Sr₂Ru₄Ge₂AsP in Amm2 | PBEsol | volume: 18.2 Å³/atom
SiSn in R3̄m | r2SCAN | volume: 27.0 Å³/atom
BN in Fmm2 | HSE06 | calculated band gap: 4.68 eV; vs measured: BN (hexagonal, P63/mmc): band gap = 6.4 eV (approximate)
Pd₂PtIn₃ in P3̄m1 | r²SCAN+rVV10 | density of states within about 0.2 eV of the Fermi level: 0.309 states/eV per atom